Calculated properties

| Formula | Space group | Method | Remark | Relative energy E_rel (reference: P6/mmm structure) [meV/atom] |
|---|---|---|---|---|
| hcp Nb | P63/mmc | r²SCAN | doubtful: it includes the strain energy of another functional's geometry | 117.6 |
| cubic tungsten trisulfide | Pm3̄m | RPBE | doubtful: it includes the strain energy of another functional's geometry | 42.35 |